First-principles data

LiCu$_{3}$Ti$_{2}$O$_{6}$ in C2/m, monoclinic
functional: vdW-DF-cx
volume: 11 Å^3/atom

Hf$_{4}$C$_{3}$Sb$_{2}$ in P$\bar{3}$m1, trigonal, treated as non-magnetic
functional: r2SCAN
volume: 18 Å^3/atom

SrAlSnN$_{3}$ in Pmc2$_{1}$, orthorhombic
functional: HSE06
volume: 15 Å^3/atom

BiZnNbO6 in P-421m
functional: r2SCAN
volume: 12 Å^3/atom

Ba$_{8}$Ga$_{3}$ in C2/m, monoclinic
functional: r²SCAN+rVV10
volume: 42 Å^3/atom

In$_{8}$Ge$_{7}$O$_{24}$(CO$_{4}$) in P1, triclinic
functional: revTPSS
volume: 13 Å^3/atom

Mg$_{3}$Pd$_{2}$Te$_{7}$ in P$\bar{3}$m1, trigonal
functional: r²SCAN+rVV10
volume: 25 Å^3/atom

CaZrN$_{2}$ in C2/c, monoclinic
functional: r2SCAN
volume: 13 Å^3/atom